| compound | case | method | remark | initial-state O 1s binding-energy shift (relative to its element's mean in the defect-free film) [eV] | initial-state O 1s binding-energy shift (relative to the same atom without the defect) [eV] |
|---|---|---|---|---|---|
| InGaZnO<sub>4</sub> in the amorphous phase | O atom (bonded to 1 In and 2 Ga; 3.21 Å from the defect) at interstitial H (charge -1; as H on metal; nearest metals Zn at 1.8 Å, In at 2.0 Å, Ga at 2.8 Å, Ga at 3.1 Å and In at 3.2 Å) | r2SCAN | not checked against measurements; a learned potential made the glass; usually not the lowest form at this charge; without the cell's charged background, about 0.2 eV higher per unit of positive charge; with the core hole its sign may differ | -0.39 | 0.16 |